{"compound": "Li₄YLu₃Pt₄Ge₄", "space_group": "P-43m", "method": "ωB97X", "remark": "doubtful: it includes the strain energy of another functional's geometry", "alloy formation enthalpy from the F-43m parent compounds LiLuPtGe and LiYPtGe [meV per atom]": 0.425}